Calculated properties

* Ti2ZrMoC4 (titanium zirconium molybdenum carbide) in R3m, rhombohedral: GGA-PBEsol calculated band-gap energy 0.00 eV
* Mg2YSnN (magnesium yttrium tin nitride) in P4/mmm, tetragonal, neutral Sn-on-Mg antisite, 30-atom cell, from the pure elements: GGA-PBEsol defect formation enthalpy ΔHf 2.01 eV
* SrCaLa2In4 in R-3m, Sn substituting for In (14-fold site), 1 in 16: r²SCAN+SOC density of states within about 0.4 eV of the Fermi energy 0.606 states/eV per atom
* MgZn2Se3 in I-4m2, neutral Cu interstitial, 30-atom cell: HSE calculated width of the largest electronic gap close to EF 2.324 eV, calculated electronic gap between occupied and empty levels 0.000 eV
* ordered W0.75Mo0.25SeTe in P-6m2, hexagonal, Ta substitutional on Mo, 1 in 4: r²SCAN (remark: doubtful: it includes the strain energy of another functional's geometry) substitutional energy -0.79 eV
* (111) Fe surface in Fm-3m, cubic, 5.9 Å film: HSE (remark: doubtful: the run may have ended in a false, metastable or unconverged electronic or spin state) net spin moment 2.25 μB per atom
* Ba2CoN2 (barium cobalt nitride) in C2/m, monoclinic: r²SCAN cell volume per atom 20.3 Å^3/atom
* (110) BiTeS surface in C2/m, monoclinic, 8.2 Å film: GGA-PBEsol average nearest-neighbour interatomic distance 2.687 Å, film thickness measured between the outermost atomic centers 6.503 Å, separation of the closest pair of atoms 2.554 Å